dissociation of adsorbed CH$_3$CHCHC into adsorbed CH$_2$CHCHC and H on Ru(0001)
functional: rev-vdW-DF2
remark: this method missed its lab check
activation energy from the adsorbed reactant: 0.35 eV

dissociation of adsorbed SiClOH into adsorbed OH and SiCl on the Si-terminated (112) surface of tetragonal WSi$_2$
functional: r2SCAN+rVV10//rev-vdW-DF2
remark: the same calculation in rev-vdW-DF2 missed its lab check
activation energy from the adsorbed reactant: 0.46 eV

the reaction CCH2CH2CH(O)CHC* → CCHCH2CH(O)CHC* + H* on W(110)
functional: r2SCAN+rVV10//rev-vdW-DF2
remark: the same calculation in rev-vdW-DF2 missed its lab check
activation energy from the adsorbed reactant: 0.39 eV

SiF(a) → F(a) + Si(a) on the Mo$_3$Si(110) surface terminated by Si
functional: RPBE//rev-vdW-DF2
activation energy from the adsorbed reactant: 0.61 eV